Simulation summary

## (110)-oriented MnFe₂PtNi₂ surface [P4mm], 7.4 Å slab
HISS results
remark: not the ground state
calculated band gap: 0.00 eV

## HfZrCS [R3m], (11-20) surface, 10.1 Å film
DFT (PBEsol) results
calculated band gap: 0.00 eV

## (11-20)-oriented ordered In₀.₅Al₀.₅P₀.₂₅As₀.₇₅ surface [P3m1], 6.2 Å slab
DFT (PBEsol) results
calculated band gap: 0.95 eV

## CuZrP₂ [P4/nmm]
DFT-LDA results
calculated band gap: 0.00 eV